PBEsol predicts that ordered Cd0.5Zn0.5Te (space group P-4m2, #115) (-0.5% uniaxial strain along [100]) has a lowest optical phonon at the zone centre (negative if imaginary) of 43.15 cm⁻¹.
PET-MAD-S 1.6 (machine-learned potential) gives Ge5Si (space group P3m1, #156) a lowest optical phonon at the zone centre (negative if imaginary) of 56.73 cm⁻¹.
LDA predicts that chalcopyrite AgGaSe2 (space group I-42d, #122) has a lowest optical phonon at the zone centre (negative if imaginary) of 11.67 cm⁻¹.
LDA gives Al2AsGaSb2 (space group P3m1, #156) (-2.25% biaxial strain in the (0001) plane, other dimensions held) a lowest optical phonon at the zone centre (negative if imaginary) of 43.20 cm⁻¹.
MACE-MPA-0 (machine-learned potential) predicts that La2PbSnS6 (lanthanum lead tin sulfide) (space group I4/m, #87) has a lowest optical phonon at the zone centre (negative if imaginary) of -129.5 cm⁻¹.
PET-OMat-S (machine-learned potential) gives GeMoSi3Ta (space group Amm2, #38) a lowest optical phonon at the zone centre (negative if imaginary) of 136.7 cm⁻¹.
MACE-MPA-0+D3(BJ) (machine-learned potential) gives C3GeO8 (space group C2, #5) a lowest optical phonon at the zone centre (negative if imaginary) of 114.2 cm⁻¹.
optB86b-vdW predicts that a 2D sheet of TaTe2 (tantalum telluride) has a lowest optical phonon at the zone centre (negative if imaginary) of 106.5 cm⁻¹.